Calculated properties

DFT (PBEsol) predicts that a 2D sheet of Cd2AsPO6 (remark: doubtful: the cell and its end members may not have kept one structure) has a mixing enthalpy ΔH_mix with respect to CdPO3 and CdAsO3 in the same 2D structure of 0.425 meV/atom.